Task: estimate the RPBE harmonic vibrations result for Pt/Ni/Ru(0001) at 200 °C.
Answer: M-CO stretch of top-site CO 433 cm^-1 and atop CO C-O stretch 2062 cm^-1

Task: estimate the RPBE harmonic vibrations result for Ag₃Pd/Ag(111) at 40 °C.
Answer: M-CO stretch of top-site CO 404 cm^-1

Q: What does RPBE harmonic vibrations give for Pt3Sn/Ru(0001) at +1% strain, 150 °C?
A: The M-CO stretch of top-site CO is 438 cm^-1 and the atop CO C-O stretch is 2054 cm^-1.

Q: What does RPBE harmonic vibrations give for a layer of Ir₃Os on the (111) face of iridium (strain +2%, temperature 200 °C)?
A: The M-CO stretch of top-site CO is 489 cm^-1 and the atop CO C-O stretch is 2013 cm^-1.

Task: estimate the RPBE harmonic vibrations result for a layer of Pd₃Zn on the (111) face of rhodium (strain −1%, temperature 285 °C).
Answer: M-CO stretch of top-site CO 413 cm^-1 and atop CO C-O stretch 2052 cm^-1

Task: estimate the RPBE harmonic vibrations result for Pd/Pt(111) at +2% strain, 200 °C.
Answer: M-CO stretch of top-site CO 444 cm^-1 and atop CO C-O stretch 2054 cm^-1

Q: What does RPBE harmonic vibrations give for Au₃Pd on Ir(111) with an interlayer of Os (T = 90 °C, strain = +0.8%)?
A: The M-CO stretch of top-site CO is 381 cm^-1.

Task: estimate the RPBE harmonic vibrations result for −0.2% strained Cu/Ir/Pd(111) at 190 °C.
Answer: M-CO stretch of top-site CO 425 cm^-1 and atop CO C-O stretch 2042 cm^-1

Q: What does RPBE harmonic vibrations give for +2%-strained Cu/Ir(111) at 0 °C?
A: The M-CO stretch of top-site CO is 412 cm^-1.

Q: What does RPBE harmonic vibrations give for +2% strained Pd/Pt/Au(111) at 50 °C?
A: The M-CO stretch of top-site CO is 460 cm^-1 and the atop CO C-O stretch is 2050 cm^-1.

Task: estimate the RPBE harmonic vibrations result for Pt₃In on Rh(111) with an interlayer of Re (T = 50 °C, strain = +2%).
Answer: M-CO stretch of top-site CO 436 cm^-1 and atop CO C-O stretch 2044 cm^-1